| formula | symmetry | case | method | result |
|---|---|---|---|---|
| MgCd2HgS4 | I-42m, No. 121 | -0.5% biaxial strain in the (001) plane | mBEEF | energy relative to the unstrained cell 0.295 meV/atom; mean in-plane stress, positive in tension -0.278 GPa |
| SiGeO4 | Cc, No. 9 | +1.6% biaxial strain in the (001) plane, other dimensions held | r2SCAN-L | energy relative to the unstrained cell 0.936 meV/atom; mean in-plane stress, positive in tension 1.471 GPa |
| Sr2SiF8 | C2/m, No. 12 | +3% uniaxial strain along [001] | r2SCAN+D4 | energy relative to the unstrained cell 4.328 meV/atom; uniaxial stress, positive in tension 3.225 GPa |
| GaAl3N4 | Amm2, No. 38 | -1.5% biaxial strain in the (001) plane | PET-OMAD-S (machine-learned potential) | energy relative to the unstrained cell 4.206 meV/atom; mean in-plane stress, positive in tension -4.267 GPa |
| Ga4B2As3Sb3 | P3m1 | +1.5% biaxial strain in the (0001) plane | MACE-MPA-0 (machine-learned potential) | energy relative to the unstrained cell 2.992 meV/atom; mean in-plane stress, positive in tension 1.394 GPa |
| Cs2GeCl5I | I4mm, No. 107 | +0.75% biaxial strain in the (110) plane | BEEF-vdW | energy relative to the unstrained cell 0.076 meV/atom; mean in-plane stress, positive in tension 0.099 GPa |
| InAlPAs | Pmm2, No. 25 | -3.6% biaxial strain in the (010) plane, other dimensions held | MACE-MPA-0+D3(BJ) (machine-learned potential) | energy relative to the unstrained cell 39.57 meV/atom; mean in-plane stress, positive in tension -7.839 GPa |
| zinc-blende ZnS | F-43m | +1% biaxial strain in the (110) plane | PET-MAD-S 1.6 (machine-learned potential) | energy relative to the unstrained cell 1.707 meV/atom; mean in-plane stress, positive in tension 1.399 GPa |